crystal; system; functional; remark; isotropic HFCC of ²⁹Si [MHz]; A_dip(²⁹Si) (A∥ = A_iso + 2A_dip) [MHz]
Si-I; Au–Al complex (Au(Si)–Al(Si)), charge -1, spin 1/2, about Cs symmetry, nucleus: Si with 4 Si at 2.32 to 2.36 Å, 4.7 Å from the atom with the most spin, mean of 2 alike; DD-PBE0 on HSE06 geometries; the isotropic part lacks core polarization; -11.6; -2.54